At the r2SCAN level, Cs₃LaF₆ in #14 shows a cell volume per atom of 25.4 Å^3/atom.
According to r2SCAN, Tc₂Al in #139 has a formation energy from the elements of -0.46 eV/atom.
According to r2SCAN, the (221) surface of Pt3Cd in Pm-3m has an E_surf of 1.50 J m-2.
At the derived from HSE06, and from the study of self-trapping (r2SCAN, with the carrier's self-interaction removed), with any spin-orbit correction level, pyrochlore cadmium pyrotantalate shows a calculated bandgap with any SOC correction, minus the depth of the hole polaron level of 1.95 eV.
According to r2SCAN, a (100)-oriented surface of AgCuZnSnSe₄ in #82 (remark: on (100), next to Se) has a DFT-r2SCAN reaction barrier for H₂ dissociation starting from the free molecule and clean surface of 1.126 eV and a transition-state (TS) energy for H₂ splitting at the r2SCAN level of 1.13 eV.
According to r2SCAN, Zn₁₇MnW₁₈N₃₆ in #164 has a rigidity modulus of 127 GPa and a modulus of elasticity of 332 GPa.
At the an optimally tuned hybrid (PBE-based) level, ScAlTe3 in Cmc21 shows a tuned short-range Hartree–Fock exchange fraction of 33.7 % and a position variance ⟨r²⟩ − ⟨r⟩² of the tuning Wannier function of 3.08 Å².
According to r2SCAN, a neutral vacant zinc site in Sr₂PtZn₃ in #69 (Zn-rich) has a ΔE_f of 0.71 eV.
According to r2SCAN+U, Rb₆Co₂O₇ in #14 has a formation energy from the elements of -1.42 eV/atom.
At the r2SCAN level, a (0001)-oriented surface of Y₅Ir₃ in #193 (remark: on (0001), with the saddle 1.16 eV below the gas) shows a DFT-r2SCAN reaction barrier for N₂ dissociation starting from the free molecule and clean surface of 0.00 eV.
At the r2SCAN level, FeCo₄Ni₄ in #139 shows a net magnetic moment μ of 1.42 μ_B/atom.
At the r2SCAN+rVV10 level, Sc₃CuGa₂ in #164 shows an elongation of the equilibrium crystal habit of 1.02, an equilibrium morphology flatness of 1, a weighted surface energy γ̄ (Wulff shape) of 1.582 J m-2, a formation energy of a 5-nanometer particle of -0.327 eV/atom and a sphericity of the equilibrium crystal shape of 0.96.